{"formula": "orthorhombic Mn₂VS₄", "sg": "No. 74", "xc": "r2SCAN+rVV10", "calculated band gap [eV]": 0.00}
{"formula": "Ti3Mn5Al", "sg": "C2/m", "xc": "r2SCAN", "net magnetic moment [μB per atom]": 0.32}
{"formula": "Ni2Mn3O8", "sg": "C2/m", "xc": "r2SCAN", "volume [Å³ per atom]": 9.8}
{"formula": "hexagonal FeRu₂B", "sg": "No. 194", "case": "(10-12) facet", "xc": "r2SCAN", "surface energy [J/m²]": 2.65}